| compound | system | functional | result |
|---|---|---|---|
| bare Ru(0001) | reaction Ru(tmm)(CO)3 → Ru(tmm)(CO)2* + CO* (Ru(tmm)(CO)3 = tricarbonyl(trimethylenemethane)ruthenium) at a full inhibitor layer of phenol (bound by phenol → C6H5O* + ½ H2; 2.5 per nm²), less one molecule per cell,, 1.57 nm² cell | r²SCAN+rVV10 | smaller reactive Ru-C separation at the transition state 2.09 Å; longer active Ru-C distance in the transition state 2.62 Å; interatomic distance of the reacting Ru–Ru pair in the TS geometry 2.71 Å |
| Cu(100), with half a layer of Cl in fourfold hollows (c(2×2)) | reaction Ru(tmm)(CO)3 → Ru(tmm)(CO)2* + CO* (and then CO leaves to the gas; Ru(tmm)(CO)3 = tricarbonyl(trimethylenemethane)ruthenium), 1.01 nm² cell | r²SCAN+rVV10 | d_TS(Ru–C) of the bond cleaved in the reaction 2.95 Å; lower bound on the magnitude of the imaginary vibrational frequency at the transition state 70 cm⁻¹; zero-point energy correction to the transition-state energy relative to the separated reactants -0.02 eV |